Calculated properties

Crystal & Symmetry & Functional & Scandium electric field gradient (V$_{zz}$) [×10²¹ V/m²] & Asymmetry parameter of the electric field gradient at Sc & Magnitude of the Sc quadrupole coupling constant [MHz] & max. NQR freq. (Sc) [MHz] & Cobalt electric field gradient (V$_{zz}$) [×10²¹ V/m²] & Asymmetry parameter of the electric field gradient at Co \\
\hline
ScCoC2 & P4/nmm & r2SCAN & 0.61 & 0.00 & 3.26 & 0.699 & 1.48 & 0.00 \\